Calculations on the neutral ruthenium vacancy in YRu₂Si₂ (I4/mmm, no. 139) (in the ruthenium-rich limit) with r2SCAN yield a formation energy E_f of 2.68 eV.
With HSE06, we obtain for NpSe₂Br₂ (C2/m, no. 12) a calculated band gap energy Eg of the free-standing monolayer of 1.76 eV.
With r²SCAN+rVV10 with HSE06 band edges, we obtain for substitutional fluorine on the sulfur site in 2H-GaS (in the growth limit that most favours this defect) a formation energy E_f of the defect with charge +1 for a Fermi level at the top of the valence band of 0.57 eV, a formation energy E_f of the defect with charge 0 for a Fermi level at the top of the valence band of 1.77 eV and a formation energy E_f of the defect with charge -1 for a Fermi level at the top of the valence band of 3.08 eV.
Calculations on a (0001) slab of Mn₃Cr₂Te₈ (P3̄m1, no. 164) (terminated by half a plane of Cr over 3 Te) with r²SCAN+rVV10 yield a Cr magnetic moment (topmost sites, within atomic spheres) of 3.75 μ_B and a Mn magnetic moment (topmost sites, within atomic spheres) of 3.89 μ_B.
Calculations on a selenium self-interstitial in ordered Hg₀.₅Zn₀.₅Se (Pna2₁, no. 33) with r²SCAN+rVV10 with HSE06 band edges yield a no. of unpaired e⁻ (charge +2) of 0.00, a no. of unpaired e⁻ (charge +1) of 1 and a no. of unpaired e⁻ (charge 0) of 0.00.
Calculations on substitutional promethium on the silver site in BaAgSF (P4/nmm, no. 129) with DD-RSH-CAM (remark: further charges may be stable; 4f levels left out) yield an ε(+/2+) − Ev of 2.86 eV, an Ec − ε(+/2+) of 0.50 eV, an ε(0/+) − Ev of 2.92 eV and an Ec − ε(0/+) of 0.43 eV.
Calculations on a (101̄0) slab of PrPdPb (P6̄2m, no. 189) (terminated by Pr over Pd) with r2SCAN yield an isotropic surface stress f (tensile positive) of 1.1 N/m.
Calculations on a (201) slab of Rb₂PdH₄ (P4₂/mnm, no. 136) (terminated by H over half a plane of Rb, H and Pd) with r2SCAN yield a displacement of surface hydrogen atoms away from the middle of the slab of -0.15 angstrom.